Calculated properties

r²SCAN run on ZnAlGaSe4 (I-4) finished: maximum zone-centre phonon frequency ω_max of the modelled cell = 366.8 1/cm
GGA-PBE run on AlB3N4 (P-43m) finished: maximum zone-centre phonon frequency ω_max of the modelled cell = 1011 1/cm, E_mix (ref. BN and AlN, both F-43m) = 297.7 meV/atom
PET-OMat-S (machine-learned potential) run on Zr2NiPdSn2 (P-4m2) finished: maximum zone-centre phonon frequency ω_max of the modelled cell = 218.2 1/cm, E_mix (ref. ZrNiSn and ZrPdSn, both F-43m) = 8.694 meV/atom
r²SCAN+D3(BJ)-ATM run on GeO2 (P1) finished: maximum zone-centre phonon frequency ω_max of the modelled cell = 1011 1/cm
PET-OMat-S (machine-learned potential) run on Ta2WPtGe4 (Pm) finished: maximum zone-centre phonon frequency ω_max of the modelled cell = 264.9 1/cm
GGA-PBEsol run on cubic perovskite SrZrO3 finished: maximum zone-centre phonon frequency ω_max of the modelled cell = 850.6 1/cm
GGA-PBEsol run on PdPt3 (Pm-3m) finished: maximum zone-centre phonon frequency ω_max of the modelled cell = 213.2 1/cm
MACE-MPA-0 (machine-learned potential) run on HfZrTi6Si8 (Cmmm) finished: maximum zone-centre phonon frequency ω_max of the modelled cell = 377.8 1/cm
MACE-MPA-0 (machine-learned potential) run on Ba2SnPbHf4O12 (Pmm2) finished: maximum zone-centre phonon frequency ω_max of the modelled cell = 762.9 1/cm
LDA run on In3GaP4 (P-43m) finished: maximum zone-centre phonon frequency ω_max of the modelled cell = 336.5 1/cm, E_mix (ref. InP and GaP, both F-43m) = 12.88 meV/atom
PET-MAD-S 1.6 (machine-learned potential) run on K4HgP2 (R-3m) finished: maximum zone-centre phonon frequency ω_max of the modelled cell = 324.6 1/cm
MACE-MPA-0 (machine-learned potential) run on Sn2Si6Ge3C5 (Imm2) finished: maximum zone-centre phonon frequency ω_max of the modelled cell = 597.6 1/cm, E_mix (ref. SnSi3Ge4 and SnSi3C4, both Amm2) = 308.4 meV/atom